Simulation summary

Within DFT-r2SCAN, Y<sub>2</sub>CoZnC (P4/mmm, No. 123) is found to have a mean interband ε2 from 800 to 2500 nm of 25.

Within DFT-r2SCAN, La<sub>2</sub>FeGe<sub>3</sub> (Fmmm, No. 69) is found to have a nearest neighbours (Fe–Ge) of 2.35 Å and a nearest neighbours (La–Ge) of 3.26 Å.

Within r2SCAN+rVV10, Rb2K2ZnSb2 (R-3m) is found to have a bulk modulus of 14 GPa.

Mn3B7O13Cl (F-43c) was studied in r2SCAN+U, where its distance to the next valence band of its spin equals 0.00 eV.

Within r2SCAN+rVV10, FrTaSiS<sub>5</sub> (P-1, No. 2) is found to have a mean Bader charge (Fr) of 0.85 e, a mean Bader charge (Ta) of 2.22 e, a mean Bader charge (Si) of 2.68 e and a mean Bader charge (S) of -1.15 e.

Li3AlSb2 (Ibam) was studied in DFT-r2SCAN, where its distance to the next valence band equals 0.16 eV.

PuPb<sub>2</sub> (I4<sub>1</sub>/amd, No. 141) was studied in DFT-r2SCAN, where its mean Bader basin volume (Pu) equals 24.7 Å³ and its mean Bader basin volume (Pb) equals 31.0 Å³.

Within DFT-HSE06, Y4CoCr3O12 (P-1) is found to have a sizes of the largest moments within atomic spheres (Cr) of 2.41 μB.

CsErP<sub>2</sub>O<sub>7</sub> (P2<sub>1</sub>/c, No. 14) was studied in DFT-r2SCAN, where its electron mass (along [10−1]) equals 0.48 m_e, its electron mass (along b) equals 0.50 m_e and its electron mass (at 6° from [101]) equals 0.54 m_e.

LaPd2AsP (P4/nmm) was studied in DFT-r2SCAN, where its electrons per atom (filled shells, La 5d) equals 2.1, its band centre from the Fermi level (filled shells, La 5d) equals -2.94 eV, its electrons per atom (filled shells, La 4f) equals 0.2, its band centre from the Fermi level (filled shells, La 4f) equals -2.10 eV, its electrons per atom (filled shells, Pd 4d) equals 9.2 and its band centre from the Fermi level (filled shells, Pd 4d) equals -3.74 eV.

Within DFT-r2SCAN, Ca<sub>3</sub>PtGa<sub>3</sub>Ge<sub>2</sub> (P-62m, No. 189) is found to have a permittivity at 633 nm (ε1) of 6.1 and a permittivity at 633 nm (ε2) of 25.

Within DFT-r2SCAN, CuPtTaO<sub>6</sub> (P4<sub>2</sub>nm, No. 102) is found to have a magnetic moment of 0.00 μB per atom.

La3Ni2Ge2 (Immm) was studied in DFT-r2SCAN, where its shear modulus equals 21.8 GPa, its Young's modulus equals 59.3 GPa, its Poisson ratio equals 0.36, its density equals 6.80 g/cm³, its hydrostatic bulk modulus equals 70.4 GPa and its universal anisotropy index equals 2.3.

Within r2SCAN+U, MnNb<sub>4</sub>O<sub>12</sub> (P1, No. 1) is found to have an energy above hull of 53 meV/atom and a density of 4.84 g/cm³.

WFeP8 (P-31c) was studied in DFT-r2SCAN, where its reflectance (450 nm) equals 48 %, its reflectance (550 nm) equals 46 %, its reflectance (633 nm) equals 46 % and its reflectance (650 nm) equals 46 %.

La<sub>6</sub>Zn<sub>2</sub>In (Immm, No. 71) was studied in DFT-r2SCAN, where its mean Bader basin volume (La) equals 31.2 Å³, its mean Bader basin volume (Zn) equals 27.8 Å³ and its mean Bader basin volume (In) equals 42.9 Å³.

Within DFT-r2SCAN, ThCo<sub>2</sub>As<sub>2</sub> (P4/nmm, No. 129) is found to have a bulk modulus of 158 GPa.

SrRhF<sub>5</sub> (C2/c, No. 15) was studied in DFT-r2SCAN, where its electrons per atom (filled shells, Rh 4d) equals 7.0, its band centre from the valence band top (filled shells, Rh 4d) equals -2.04 eV, its electrons per atom (filled shells, F 2p) equals 5.6 and its band centre from the valence band top (filled shells, F 2p) equals -4.29 eV.

Ti2V3Al3 (Pmmm) was studied in DFT-r2SCAN, where its states at the Fermi level equals 0.44 per eV per atom.

LaPdCuZn (R3m, No. 160) was studied in DFT-r2SCAN, where its volume equals 20.1 Å³ per atom.

Within DFT-r2SCAN, Pd<sub>4</sub>PtCu<sub>3</sub> (Pmma, No. 51) is found to have a formation energy of -0.09 eV per atom.

Within DFT-r2SCAN, Sr<sub>3</sub>Rh<sub>2</sub>Sn<sub>7</sub> (Cmmm, No. 65) is found to have a permittivity at 633 nm (ε1) of -3.4 and a permittivity at 633 nm (ε2) of 12.

Within DFT-r2SCAN, La<sub>2</sub>Pd<sub>4</sub>Sb<sub>3</sub>As (P-4m2, No. 115) is found to have a nearest neighbours (Pd–As) of 2.61 Å, a nearest neighbours (Pd–Sb) of 2.61 Å and a nearest neighbours (La–Sb) of 3.44 Å.

Within DFT-r2SCAN, Ti<sub>5</sub>Mn<sub>4</sub>Al (P4/mmm, No. 123) is found to have a plasma frequency of 3.44 eV, a rms Fermi velocity of 3.07 ×10⁵ m/s, a resistivity times mean free path of 14.2 ×10⁻¹⁶ Ω m², a lowest plasma frequency of 2.20 eV, a highest plasma frequency of 3.92 eV and a resistivity times mean free path along best axis of 10.7 ×10⁻¹⁶ Ω m².